Simulation summary

With EV93, we obtain for In3AuSr3Ge2 (No. 157) a density of states within about 0.4 eV of the Fermi level of 0.251 states/eV per atom.